Computed values

Co1 Mo1 Nb1 Ti1 in P4mm was studied in PET-OMat-S (machine-learned potential), where its volume equals 15.2 Å³ per atom.